Q: What does MACE-MPA-0 (machine-learned potential) give for C15 NbCo2 (Fd-3m, No. 227) (+3% biaxial strain in the (001) plane) (remark: without LO-TO splitting)?
A: The maximum zone-center phonon frequency (no LO-TO splitting) is 294 cm-1.

Task: estimate the HSE06 result for Ag1 Al3 Ti2 (Cmmm, No. 65) (remark: without LO-TO splitting).
Answer: maximum zone-center phonon frequency (no LO-TO splitting) 340 cm-1

Task: estimate the GGA-PBEsol result for As1 N1 Sr2 Zn1 (P21/m, No. 11) (remark: without LO-TO splitting).
Answer: maximum zone-center phonon frequency (no LO-TO splitting) 595 cm-1

Q: What does GGA-PBEsol give for Nb5 Ni1 (Cmmm, No. 65) (at 5 GPa) (remark: without LO-TO splitting)?
A: The maximum zone-center phonon frequency (no LO-TO splitting) is 265 cm-1.

Q: What does SevenNet-0 (machine-learned potential) give for CuGePS (R3m) (remark: without LO-TO splitting)?
A: The maximum zone-center phonon frequency (no LO-TO splitting) is 321 cm-1.

Q: What does PET-MAD-S 1.6+D3(BJ) (machine-learned potential) give for phosphorus pentafluoride (P63/mmc, No. 194) (remark: without LO-TO splitting)?
A: The maximum zone-center phonon frequency (no LO-TO splitting) is 994 cm-1.

Task: estimate the r2SCAN+rVV10 result for Hf1 S2 Se4 Sn2 (P3m1, No. 156) (remark: without LO-TO splitting).
Answer: maximum zone-center phonon frequency (no LO-TO splitting) 338 cm-1

Q: What does GGA-PBEsol give for Ag1 F6 Ga1 Sn1 (P3, No. 143) (-1.5% biaxial strain in the (0001) plane) (remark: without LO-TO splitting)?
A: The maximum zone-center phonon frequency (no LO-TO splitting) is 507 cm-1.

Task: estimate the HSE06+D3(BJ) result for Ga4 S2 Se1 Te1 (Cm, No. 8) (-1% biaxial strain in the (100) plane) (remark: without LO-TO splitting).
Answer: maximum zone-center phonon frequency (no LO-TO splitting) 359 cm-1

Q: What does r²SCAN give for Co1 N2 Si1 (P63/mmc, No. 194) (remark: without LO-TO splitting)?
A: The maximum zone-center phonon frequency (no LO-TO splitting) is 896 cm-1.

Task: estimate the HSE06 result for fct iron platinum (remark: without LO-TO splitting).
Answer: maximum zone-center phonon frequency (no LO-TO splitting) 239 cm-1

Task: estimate the GGA-PBEsol result for V2TiSiC4 (P3m1) (+1.5% uniaxial strain along [0001]) (remark: without LO-TO splitting).
Answer: maximum zone-center phonon frequency (no LO-TO splitting) 734 cm-1

Q: What does MACE-MPA-0 (machine-learned potential) give for Au1 Zn5 (P-62m, No. 189) (-0.5% biaxial strain in the (0001) plane) (remark: without LO-TO splitting)?
A: The maximum zone-center phonon frequency (no LO-TO splitting) is 158 cm-1.

Task: estimate the HSE06 result for Ge1 In2 S1 (R-3m, No. 166) (on the lattice of In2SiS) (remark: without LO-TO splitting).
Answer: maximum zone-center phonon frequency (no LO-TO splitting) 184 cm-1

Q: What does GGA-PBEsol give for Ba1 Co1 O6 Si1 (P312, No. 149) (on the lattice of BaIrSiO6) (remark: without LO-TO splitting)?
A: The maximum zone-center phonon frequency (no LO-TO splitting) is 668 cm-1.

Task: estimate the GGA-PBEsol result for stannite-type Ag2ZnGeS4 (remark: without LO-TO splitting).
Answer: maximum zone-center phonon frequency (no LO-TO splitting) 367 cm-1

Task: estimate the PET-OMAD-S (machine-learned potential) result for Ag1 Ba1 Ca1 Cd1 (Amm2, No. 38) (remark: without LO-TO splitting).
Answer: maximum zone-center phonon frequency (no LO-TO splitting) 144 cm-1

Q: What does HSE06 give for Li1 Pd2 Pt1 (P4/mmm, No. 123) (remark: without LO-TO splitting)?
A: The maximum zone-center phonon frequency (no LO-TO splitting) is 355 cm-1.

Q: What does GGA-PBEsol give for Ga7AlN8 (P3m1) (remark: without LO-TO splitting)?
A: The maximum zone-center phonon frequency (no LO-TO splitting) is 780 cm-1.

Task: estimate the PBE0 result for Cl2 I1 Na1 (C2/c, No. 15) (+2% biaxial strain in the (001) plane) (remark: without LO-TO splitting).
Answer: maximum zone-center phonon frequency (no LO-TO splitting) 271 cm-1

Task: estimate the MACE-MPA-0 (machine-learned potential) result for Au2 Cu1 V1 (I-4m2, No. 119) (remark: not the ground state; without LO-TO splitting).
Answer: maximum zone-center phonon frequency (no LO-TO splitting) 173 cm-1

Task: estimate the GGA-PBEsol result for BaLaPt2Zn2 (P-3m1) (remark: without LO-TO splitting).
Answer: maximum zone-center phonon frequency (no LO-TO splitting) 185 cm-1

Task: estimate the r²SCAN result for Al1 As3 Ga2 In1 Sb1 (Cm, No. 8) (+2% biaxial strain in the (100) plane) (remark: without LO-TO splitting).
Answer: maximum zone-center phonon frequency (no LO-TO splitting) 336 cm-1

Task: estimate the GGA-PBEsol result for Ba1 Hf1 Te3 (R-3c, No. 167) (remark: without LO-TO splitting).
Answer: maximum zone-center phonon frequency (no LO-TO splitting) 183 cm-1